## Ba3LaLu2ScO9 (R3, #146)
r2SCAN results
shear modulus: 52 GPa

## Ag2Sc3AsTe4 (R-3m, #166)
r²SCAN+rVV10 results
shear modulus: 18 GPa
E: 49 GPa

## Li2ZnSnTe4 (I-4)
r²SCAN+rVV10 results
shear modulus: 13 GPa
E: 33 GPa

## W2ReC3 (P-6m2, #187)
r2SCAN results
shear modulus: 300 GPa
E: 726 GPa

## ZnBeIn4S8 (F-43m, #216)
r2SCAN results
shear modulus: 36 GPa
E: 94 GPa

## Zn2Si5O12 (P21, #4)
r2SCAN results
shear modulus: 33 GPa
E: 73 GPa

## MgHfO2 (R3m, #160)
r2SCAN results
shear modulus: 136 GPa
E: 331 GPa

## Cu3SnP7 (P21/m, #11)
r2SCAN results
shear modulus: 53 GPa
E: 123 GPa